* SrMgCo$_2$Si$_2$ (P-3m1, No. 164): HSE06 (remark: doubtful) G$_H$ 49.75 GPa, VRH-averaged elastic modulus E 118.0 GPa, single-crystal elastic constant C11 155.1 GPa, single-crystal elastic constant C12 36.84 GPa, single-crystal elastic constant C13 16.40 GPa, single-crystal elastic constant C33 122.1 GPa
* In$_4$NAs$_2$Bi (R3m, No. 160), in the unit cell of In$_4$NAs$_2$Sb: r2SCAN frequency of the lowest Γ-point optical mode (negative values denote imaginary frequencies) 20.24 cm⁻¹
* WC-type MoN (P-6m2, No. 187): MS2 mean density of states in a window of roughly ±0.2 eV centred on E$_F$ 0.549 states/eV per atom, mean magnitude of the group velocity on the Fermi surface 6.352 10⁵ m/s
* Mg$_3$Sc$_4$Ir (P4/mmm, No. 123): HSE06 spin polarization P close to the Fermi level 6.08 %
* CoCu$_5$ (P4/mmm, No. 123), +0.75% [001] uniaxial strain: r2SCAN (remark: without LO-TO splitting) ω$_{max}$(Γ) 259 cm⁻¹
* Al$_2$SiS (I-42d, No. 122): AM05 (remark: doubtful: it includes the strain energy of another functional's geometry) formation energy from the elements -0.26 eV per atom
* Cs$_2$AgAs (Cmcm, No. 63): PBEsol aggregate shear-wave velocity V$_S$ 1.155 km/s, elastic-constant Debye temperature T$_D$ 117.8 K
* MgCo$_4$Te$_2$Se$_3$ (P1, No. 1): HSE06 net magnetic moment μ 0.60 Bohr magnetons per atom
* ordered Ga$_{0.8}$In$_{0.2}$ (C2/m, No. 12): PET-OMat-S (machine-learned potential) G$_H$ 5.96 GPa, VRH-averaged elastic modulus E 17.13 GPa, VRH Poisson's ratio 0.436, polycrystalline longitudinal sound velocity 2.960 km/s, aggregate shear-wave velocity V$_S$ 0.999 km/s, elastic-constant Debye temperature T$_D$ 120.9 K
* ordered Ag$_2$ZnIn$_{0.5}$Ga$_{0.5}$ (Cmmm, No. 65): LDA calculated E$_g$ 0.00 eV
* Sr$_2$AgIn$_3$ (Cm, No. 8): r2SCAN volume 28.7 Å³ per atom
* LiH (R3m, No. 160), -3% equibiaxial strain in (0001): PBEsol calculated E$_g$ 2.98 eV
* NbP2 (C2/m): HSEsol volume 15.5 Å³ per atom
* Mg$_3$Zn$_3$S$_4$Te$_2$ (P3m1, No. 156): rev-vdW-DF2 formation energy from the elements -0.91 eV per atom
* Cu3Au-type Pt$_3$Ni, applied [110]–[001] shear of +4.5%: PBEsol (remark: doubtful) net magnetic moment μ 0.30 Bohr magnetons per atom
* MnAl2 (P4/mmm), on the lattice of MnGa2: PBEsol (remark: without LO-TO splitting) ω$_{max}$(Γ) 412 cm⁻¹